Calculated properties

LAK on r2SCAN geometries run on amorphous InGaZnO₄ (a-InGaZnO₄), O atom (bonded to 1 In and 3 Ga; 2.30 Å from the defect) at an O vacancy holding one H (charge -1; as H on metal; the missing O was bonded to 2 Ga and 1 Zn; nearest metals Ga at 1.9 Å, Zn at 2.1 Å, Ga at 2.7 Å, Ga at 3.1 Å and Zn at 3.4 Å) (remark: such values missed their lab check; a learned potential made the glass; it may ionize in a larger cell; metals trap two of the electrons, and in HSE06 such forms are almost never as stable as charge +1) finished: ¹⁷O QCC (C_Q) = -2.49 MHz